| formula | symmetry | method | result |
|---|---|---|---|
| La2RhAgZn | P21/m | r2SCAN | interband imaginary permittivity ε″ at 0.5 eV 97; interband imaginary permittivity ε″ at 0.75 eV 59; interband imaginary permittivity ε″ at 1 eV 40; interband imaginary permittivity ε″ at 1.25 eV 27; interband imaginary permittivity ε″ at 1.5 eV 21; interband imaginary permittivity ε″ at 2 eV 15 |
| Ag2Pd6BP | R-3, No. 148 | r2SCAN | interband imaginary permittivity ε″ at 3 eV 12; interband imaginary permittivity ε″ at 5 eV 6.3 |